Computed values

With rev-vdW-DF2, we obtain for the band of the Hf-O stretch of OH bonded to Hf (mixed with the bend of OH bonded to Hf; the 2nd highest in wavenumber of 3 such; one mode per cell) at the reacting site before the step Hf-O-H* + InMe3 → Hf-O-InMe2* + CH4 (earlier: HfCl4 binds at O-H and loses Cl as HCl, then H2O replaces the grafted group's Cl with OH, releasing HCl (three times)) on (101) surface of α-cristobalite SiO2 with 4.9 Q³ silanols/nm² (cell area 1.6 nm²) (remark: not checked against measurements; less sure, as it couples to atoms that were held) an IR band intensity per simulation cell (electric field along the surface normal) of 1.1 km/mol.
Calculations on the band of the bend of SiH bonded to three Si (4 modes per cell) beside the reacting site before the step SiH2Cl2(g) → SiH2Cl* + Cl* (at two bonded surface atoms (bare Si and bare Si)) on H-terminated Si(110) (apart from the reaction site) (cell area 1.3 nm²) with r2SCAN+rVV10 (remark: not checked against measurements) yield an IR band intensity per simulation cell (electric field along the surface normal) of 2.3 km/mol.